Simulation summary

SrCuBSe3 (space group P63/m)
functional: HSE06
high-frequency dielectric constant: 4.67
frequency of the lowest-lying optic mode at the zone centre: 14 1/cm
highest Γ-point phonon frequency including LO–TO splitting: 768 1/cm

ScBr3 (11-20) (space group R-3c)
functional: r²SCAN+rVV10
surface energy: 0.38 J m-2

SiS2 (space group Pmc21)
functional: r²SCAN+rVV10
total magnetic moment per atom: 0.00 μB/atom

AlC2P (space group I-42d)
functional: HISS
theoretical bandgap energy Eg from HISS: 2.67 eV
offset of the lowest direct gap above the band gap calculated with HISS: 0.00 eV

Be3As2 (space group Ia-3)
functional: r²SCAN
modulus of elasticity in shear: 64 GPa
elastic modulus (E): 154 GPa

Ca2In2O5 (space group Cmcm)
functional: HSE06
total magnetic moment per atom: 0.00 μB/atom

Sc4Ga2O9 (space group Cmc21)
functional: HSE06
cell volume per atom: 11.2 Å^3/atom

Na9RhSi6O18 (space group R3c)
functional: HSE06
theoretical Eg: 4.45 eV

Ba3AsN (space group Pnma)
functional: r²SCAN+rVV10
cell volume per atom: 30.9 Å^3/atom

Li2BeGeS4 (space group Pc), temperature: 300
functional: Boltzmann equation in r²SCAN
κl,avg at T = 300 K (r²SCAN): 12.1 W m⁻¹ K⁻¹
minimum principal component of κph(300 K) from the BTE at the r²SCAN level: 11.79 W m⁻¹ K⁻¹
ratio of largest to smallest principal lattice thermal conductivity at 300 K from the phonon Boltzmann equation at the r²SCAN level: 1.06
mean phonon Γ/ω at 300 K (r2SCAN BTE): 0.92 %
relative coherence contribution to the lattice thermal conductivity at 300 K (BTE, r2SCAN): 1.14 %

Bi2Mg6Al3SbTe6 (space group P31m)
functional: G0W0 with spin-orbit coupling
theoretical Eg: 1.46 eV

Ga2SbP (space group I-42d), temperature: 600, bands: hse06, carriers: electrons, doping: 19
functional: AMSET without the carriers' screening of phonons (r²SCAN's bands fitted to HSE06's, with spin-orbit coupling)
1/τ_POP (electrons, pure crystal, 600 K): 18.4 per ps
S (AMSET, ne = 10¹⁹ cm⁻³, T = 600 K): -402 μV K⁻¹

CsKPdC2 (space group P3m1)
functional: r²SCAN
modulus of elasticity in shear: 12 GPa
elastic modulus (E): 32 GPa

AlSiP (space group Pmn21)
functional: Boltzmann equation in r²SCAN+rVV10
relative coherence contribution to the lattice thermal conductivity at 300 K (BTE, r2SCAN): 0.54 %
ratio of largest to smallest principal lattice thermal conductivity at 300 K from the phonon Boltzmann equation at the r²SCAN level: 1.14
minimum principal component of κph(300 K) from the BTE at the r²SCAN level: 75.77 W m⁻¹ K⁻¹
mean phonon Γ/ω at 300 K (r2SCAN BTE): 0.32 %
lattice thermal conductivity (κxx + κyy + κzz)/3 at 300 K (r2SCAN, BTE): 80.99 W m⁻¹ K⁻¹
r²SCAN+rVV10 κl,avg at T = 300 K and grain size d = 20 nm: 11.41 W m⁻¹ K⁻¹

Bi8TiF6 (space group P21/m), gap: HSE06, wavelength: 193, thickness: 500
functional: r²SCAN with independent particles and HSE06's gap, at long wavelengths
n(0) (IPA): 3.38
independent-particle birefringence Δn in the long-wavelength limit: 0.807

Ca4CoHf6Ti5O27F (space group P1)
functional: HSE06
theoretical Eg^dir: 4.46 eV
theoretical Eg (with SOC): 4.41 eV

ordered Sn0.5Ge0.5Te (space group R3m), temperature: 300
functional: r²SCAN+rVV10
lattice contribution to the thermal conductivity at 300 K, maximized over direction (Boltzmann equation, r2SCAN functional): 2.02 W m⁻¹ K⁻¹
isotopically pure average lattice thermal conductivity at 300 K (r2SCAN, BTE): 1.83 W m⁻¹ K⁻¹
four-phonon (4ph) share of scattering among the phonons responsible for heat transport at 300 K from the Peierls–Boltzmann equation in r2SCAN: 17.0 %
phonon mean free path at 50% cumulative lattice thermal conductivity at 300 K (BTE, r2SCAN): 7.4 nm
κ_lat along the a axis at 300 K from the phonon Boltzmann equation in r2SCAN: 2.02 W m⁻¹ K⁻¹
component of the lattice thermal conductivity tensor along b at 300 K (DFT-r2SCAN, BTE): 2.02 W m⁻¹ K⁻¹

ZnNi2O3 (space group P-3m1)
functional: r²SCAN
modulus of elasticity in shear: 88 GPa
elastic modulus (E): 232 GPa

TiO(SeO3) (space group P21/c)
functional: HSE06, on the structure from r²SCAN+rVV10
optical dielectric constant ε∞ calculated with HSE06: 3.85

Ba2La2TiTa2O12 (space group R-3)
functional: r²SCAN
cell volume per atom: 13.7 Å^3/atom

ScFeRh2 (space group P4/mmm)
functional: r²SCAN
theoretical Eg: 0.00 eV

ordered TcSe1.5S0.5 (space group P-1)
functional: HSE06
theoretical Eg: 1.32 eV

Ti7B10N2 (space group P-6m2)
functional: r²SCAN
volumetric mass density: 4.72 g/cm3
formation energy with respect to competing phases: 36 meV per atom
cohesive energy: 6.73 eV per atom
density of states at the Fermi energy: 0.18 per eV per atom

Hf2Al4C5 (space group R-3m)
functional: r²SCAN
total magnetic moment per atom: 0.00 μB/atom

GeSi4S6 (space group F-43m), carriers: both
functional: full matrix elements in PBEsol, on HSE06's bands
electron mobility μe (full matrix elements): 340 cm2/V·s
mobility of holes computed using the full matrix elements: 8 cm2/V·s

Hf3CO4 (space group Cmcm)
functional: r²SCAN
high-frequency dielectric constant: 5.35
frequency of the lowest-lying optic mode at the zone centre: 86 1/cm
highest Γ-point phonon frequency including LO–TO splitting: 830 1/cm

Mg5Al6O14 (space group P-1)
functional: r²SCAN
ΔEf: -3.17 eV per atom

Zn3BeS4 (space group P-43m)
functional: r²SCAN
volumetric mass density: 3.81 g/cm3
formation energy with respect to competing phases: 20 meV per atom
cohesive energy: 3.53 eV per atom

Li10Au3Zn4GaAl2As10 (space group C2)
functional: HSE06
ΔEf: -0.58 eV per atom

perovskite LaScO3
functional: Boltzmann equation in r²SCAN
relative coherence contribution to the lattice thermal conductivity at 300 K (BTE, r2SCAN): 8.46 %
ratio of largest to smallest principal lattice thermal conductivity at 300 K from the phonon Boltzmann equation at the r²SCAN level: 1.17
minimum principal component of κph(300 K) from the BTE at the r²SCAN level: 4.73 W m⁻¹ K⁻¹
mean phonon Γ/ω at 300 K (r2SCAN BTE): 2.63 %
κl,avg at T = 300 K (r²SCAN): 5.2 W m⁻¹ K⁻¹

Li8Sb (20-21) (space group P-3m1)
functional: r²SCAN
surface energy: 0.56 J m-2

Sr2Ca2Dy2NiAl2O11 (space group C2/m)
functional: r²SCAN
volumetric mass density: 6.01 g/cm3
formation energy with respect to competing phases: 17 meV per atom